DFT results

## monoclinic Cu₂₁OTe₁₆ in Pm, no. 6
PBEsol results
volume: 19.4 Å³/atom

## monoclinic strontium metaborate (SrB₂O₄) in C2, no. 5
r2SCAN results
remark: without LO-TO splitting
top optical phonon: 1483 cm-1